Computed values

BiAg3Se3 [#162], neutral Ag vacancy / r2SCAN+rVV10 / vacancy-induced change in total magnetic moment 0.00 Bohr magnetons
Rh7W [#65] / r2SCAN / bulk modulus K 287 GPa
Zn3MgO4(10-1) surface [#8] / r2SCAN / surface energy σ 1.2 J m⁻²
WC-type RuB / r2SCAN+rVV10 / modulus of rigidity 197 GPa / Young's modulus E 493 GPa